DFT results

formula	space group	method	remark	result
I41/amd ThCl4(001) on Fd-3m Si(100)	-	r2SCAN+rVV10 with HSE06 band edges	-	ΔE<sub>v</sub> (ThCl<sub>4</sub> relative to Si) -3.37 eV; ΔE<sub>c</sub> (ThCl<sub>4</sub> relative to Si) 0.596 eV
B1 MgO(100) grown on tetragonal CaO<sub>2</sub>(001)	-	r2SCAN+rVV10	-	ideal work of separation (W<sub>sep</sub>) 0.467 J m⁻²; d<sub>min</sub> (film–substrate) 2.67 Å; interface dipole Δ -0.106 eV
monoclinic AlGa<sub>3</sub>N<sub>4</sub>(010) [wurtzite (11-20)]/hexagonal ZnO(11-20)	-	r2SCAN+rVV10 with HSE06 band edges	-	ΔE<sub>v</sub> (AlGa<sub>3</sub>N<sub>4</sub> relative to ZnO) 0.584 eV; ΔE<sub>c</sub> (AlGa<sub>3</sub>N<sub>4</sub> relative to ZnO) 1.79 eV
P-3m1 Nd2O2Se(0001) on C2/c ZnSiO3(110)	-	r2SCAN+rVV10	-	ideal work of separation (W<sub>sep</sub>) 1.31 J m⁻²; d<sub>min</sub> (film–substrate) 1.91 Å; interface dipole Δ -1.92 eV
cubic RuSi(110) grown on cubic BeS(110)	-	r2SCAN+rVV10	-	ideal work of separation (W<sub>sep</sub>) 1.64 J m⁻²; d<sub>min</sub> (film–substrate) 2.19 Å; interface dipole Δ 0.543 eV
orthorhombic Si<sub>2</sub>CN<sub>4</sub>(100)/anti-K2NiF4-type Ca<sub>4</sub>Bi<sub>2</sub>O(001)	-	r2SCAN+rVV10 with HSE06 band edges	-	ΔE<sub>v</sub> (Si<sub>2</sub>CN<sub>4</sub> relative to Ca<sub>4</sub>Bi<sub>2</sub>O) -2.85 eV; ΔE<sub>c</sub> (Si<sub>2</sub>CN<sub>4</sub> relative to Ca<sub>4</sub>Bi<sub>2</sub>O) 2.00 eV
orthorhombic CsO(011) grown on cubic MgS(100)	-	r2SCAN+rVV10	-	ideal work of separation (W<sub>sep</sub>) 0.197 J m⁻²; d<sub>min</sub> (film–substrate) 3.71 Å; interface dipole Δ -0.547 eV
Fm-3m BaO(100) on Pmc21 AlInN2(010) [wurtzite (10-10)], fit 2	-	r2SCAN+rVV10	-	ideal work of separation (W<sub>sep</sub>) 1.08 J m⁻²; d<sub>min</sub> (film–substrate) 2.17 Å; interface dipole Δ -2.51 eV
BaSiS3	P21/c	HSE06	-	computed direct band gap 4.07 eV; computed band gap including spin-orbit coupling 3.91 eV
cubic CaS(100)/tetragonal LaCuOS(001), coincidence cell 3	-	r2SCAN+rVV10 with HSE06 band edges	-	ΔE<sub>v</sub> (CaS relative to LaCuOS) -1.43 eV; ΔE<sub>c</sub> (CaS relative to LaCuOS) -0.886 eV
orthorhombic Ca<sub>3</sub>SiO(100)/cubic Si(110)	-	r2SCAN+rVV10 with HSE06 band edges	-	ΔE<sub>v</sub> (Ca<sub>3</sub>SiO relative to Si) 0.787 eV; ΔE<sub>c</sub> (Ca<sub>3</sub>SiO relative to Si) 0.225 eV
P-6c2 BaTiSi3O9(0001) on F-43m GaAs(111)B	-	r2SCAN+rVV10	-	ideal work of separation (W<sub>sep</sub>) 1.81 J m⁻²; d<sub>min</sub> (film–substrate) 1.80 Å; interface dipole Δ 1.45 eV
hexagonal Nd(0001) grown on hexagonal Pr(0001)	-	r2SCAN+rVV10	-	ideal work of separation (W<sub>sep</sub>) 1.98 J m⁻²; d<sub>min</sub> (film–substrate) 3.60 Å; contact potential difference (CPD) -0.0148 eV
Al<sub>0.8125</sub>In<sub>0.1875</sub>As/GaAs heterostructure on a (001) GaAs substrate	-	HSE06+SOC	-	ΔE<sub>c</sub> (GaAs relative to Al0.8125In0.1875As) -0.142 eV; ΔE<sub>v</sub> (Al0.8125In0.1875As relative to GaAs) -0.402 eV; computed energy gap of Al0.8125In0.1875As 1.85 eV; computed energy gap of GaAs 1.30 eV
hexagonal ZnO(10-10)/chalcopyrite MgGeAs<sub>2</sub>(100)	-	r2SCAN+rVV10 with HSE06 band edges	-	ΔE<sub>v</sub> (ZnO relative to MgGeAs<sub>2</sub>) -2.55 eV; ΔE<sub>c</sub> (ZnO relative to MgGeAs<sub>2</sub>) -1.54 eV
cubic Nb<sub>3</sub>Pt(100) grown on orthorhombic Bi<sub>2</sub>TeO<sub>6</sub>(010)	-	r2SCAN+rVV10	this method failed a lab check: work of separation	ideal work of separation (W<sub>sep</sub>) 4.06 J m⁻²